Calculated properties

Crystal & Symmetry & System & Functional & Remark & Result \\
\hline
Cu₂Al₃ & #164 & freestanding (101̄0) thin film (t = 2.91 nm), 25 atomic layers, Al-terminated on both sides, T = 300 K, transport along [12̄10], projected onto atomic spheres & DFT-r2SCAN & - & layer-resolved ballistic conductance fraction (layer 1 from the top, Al plane) 3.8 %; fraction of the ballistic conductance carried by layer 2 from the top (Al/Cu) 6.9 %; fraction of the ballistic conductance carried by layer 3 from the top (Al/Cu) 5.8 %; layer-resolved ballistic conductance fraction (layer 4 from the top, Al plane) 1.7 %; fraction of the ballistic conductance carried by layer 5 from the top (Al/Cu) 4.9 %; fraction of the ballistic conductance carried by layer 6 from the top (Al/Cu) 5.2 % \\
non-crystalline In-Ga oxide of metal composition In:Ga = 2:1 & - & O atom (bonded to 3 In and 1 Ga; 3.50 Å from the defect) at an O vacancy with one H 4.1 Å away (charge -1; as H on metal; the missing O was bonded to 1 In and 2 Ga; the metals nearest to the vacant site are In at 1.6 Å, In at 1.6 Å, In at 2.9 Å, In at 3.2 Å and Ga at 3.5 Å) & HSE06 on r2SCAN geometries & such values missed their lab check; a learned potential made the glass; metals trap two of the electrons, and in HSE06 such forms are almost never as stable as charge +1 & ¹⁷O C_Q -4.56 MHz \\
Ni at the coincidence interface of Ru(0001) with Ta-terminated WC-type TaN(0001) & - & one solute atom per 1.01 nm², matched at 16:13 surface cells, rotated by 13.9°, TaN strained by 2.2% and 2.2% & DFT-PBEsol & the same calculation in r2SCAN missed its lab check; an idealized interface, with no sites tried inside the TaN; the conductor would break within itself first & free-surface minus interface segregation energy per solute atom (Rice-Wang, negative = embrittling), with the solute on the TaN fracture surface 0.03 eV \\
MoO₂Br₂* on Si-terminated Mo₃Si(110) precovered by N(CH₃)₂* at 3.7 nm⁻² & - & surface cell area 1.35 nm² & rev-vdW-DF2 & the layer rearranges into a higher form than its reference, and a lower one may exist; the search may have missed a lower arrangement of the layer & q_ads (Bader) -2.64 e; ΔWF on adsorption 0.66 eV; top harmonic vibrational frequency of the adsorbed species 629 cm-1 \\
amorphous Ga-Zn oxide (Ga:Zn = 2:1) & - & O atom (bonded to 2 Ga and 1 Zn at 1.83 to 1.98 Å), defect-free, quenched sample 3 & LAK on r2SCAN geometries & such values missed their lab check; a learned potential made the glass & ¹⁷O C_Q 5.58 MHz \\
amorphous In-Ga-Zn oxide (In:Ga:Zn = 1:1:2) & - & Ga atom (bonded to 4 O; 3.61 Å from the defect) at an O vacancy (charge +2; the missing O was bonded to 1 In, 1 Ga and 1 Zn; nearest metals In at 2.2 Å, Ga at 2.3 Å, Zn at 2.4 Å, Zn at 3.2 Å and Zn at 3.3 Å) & HSE06 on r2SCAN geometries & such values missed their lab check; a learned potential made the glass & ⁷¹Ga QCC (C_Q) -23.1 MHz \\
ZnTe & F-43m & Sb on Te's site, charge -1, no free-carrier scattering & HSE06 (partly with r2SCAN force constants) + T-matrix and Boltzmann transport & the same calculation in r2SCAN missed its lab check on dopants that give free carriers; the defect's scattering is probably a little low; the change in the bonds probably reaches beyond the atoms calculated & lattice contribution to the thermal conductivity at 300 K with 1 × 10¹⁷ defects per cm³ 17.9 W/mK; phonon heat conductivity for 1 × 10¹⁸ defects per cubic centimetre at 300 K 17.9 W/mK; lattice thermal conductivity at 300 K for a defect concentration of 1 × 10¹⁹ cm⁻³ 17.9 W/mK; lattice contribution to the thermal conductivity at 300 K with 1 × 10²⁰ defects per cm³ 17.1 W/mK; phonon heat conductivity for 1 × 10²¹ defects per cubic centimeter at 300 K 13.1 W/mK \\
gas-phase abstraction MoCp2Cl2 + SiCl3 → MoCp2Cl + SiCl4 & - & - & ωB97X-D3(BJ) & - & charge on Mo in the first product from Hirshfeld population analysis 0.41 e; Si-Cl bond length in the second product (bond formed by the reaction) 2.02 Å; second-product Mayer bond order for the newly created Si–Cl bond 1.25; Hirshfeld partial charge q(Si) in the second product 0.34 e \\
an As vacancy near the interface of Al2O3 on cation-terminated In0.5Ga0.5As(001) & - & 4.9 Å into the In0.5Ga0.5As from interface 1, the upper cation-terminated (001) face of In0.5Ga0.5As against Al2O3, at a site bonded to 2 Ga + 2 In & TASK & one site in one model; one charge is only metastable; includes a wider rearrangement of the stack; the same calculation in HSE06 missed its lab check & -1/-2 CTL relative to the In₀.₅Ga₀.₅As VBM 1.02 eV \\
rutile (titanium dioxide) & - & mercury at the titanium position, charge -1, spin 1/2, about Ci symmetry, nucleus: O with 2 Ti at 1.89 to 1.90 Å and 1 Hg at 2.11 Å, 2.11 Å from the atom with the most spin, mean of 2 alike & PBEsol on HSE06 geometries & this charge is never the stable one & isotropic part of the ¹⁷O hyperfine tensor -26.0 MHz; ¹⁷O dipolar hyperfine coupling T (A∥ = a_iso + 2T) -9.32 MHz; ¹⁷O quadrupole coupling constant -4.28 MHz; integrated spin magnetization in the atom's Voronoi volume 0.061 electrons \\
ditantalum nitride (Ta₂N) & #164 & freestanding (0001) thin film (t = 0.98 nm), 6-atomic-layer slab, Ta-terminated on both sides, unrelaxed spacing of 1.26 Å to the subsurface N layer & RPBE on rescaled r2SCAN geometries & - & density of states at the Fermi level 0.406 states/(eV atom) \\
gaseous PbF3 & - & name: lead trifluoride & G0W0@ωB97X-D3(BJ)//ωB97X-D3(BJ) & not checked against measurements & binding energy of the occupied level numbered 7 from the HOMO, degenerate sets counted once 18.2 eV; binding energy of the occupied level numbered 8 from the HOMO, degenerate sets counted once 19.0 eV; binding energy of the occupied level numbered 9 from the HOMO, degenerate sets counted once 35.2 eV; binding energy of the occupied level numbered 10 from the HOMO, degenerate sets counted once 35.9 eV \\